Simulation summary

When Na5Pu3O12 in P-62m is calculated with r²SCAN, the cell volume per atom is 13.6 Å³/atom. When BiMn4Se8 in R-3m is calculated with r2SCAN+rVV10, the electronic density of states at the Fermi level N(EF) is 0.30 per eV per atom. We ran HSE06 on Cs3Ca2InCl9 in P-3m1 and found that its magnitude of the largest In magnetic moment within atomic spheres is 0.34 μB. Experimentally, K3PdHS2O6Cl2 (Cmc21) has a density of 2.757 g/cm³ (orthorhombic, single crystal, X-ray density). We ran r²SCAN on K3PdHS2O6Cl2 in Cmc21 and found that its density ρ is 2.74 g/cm³.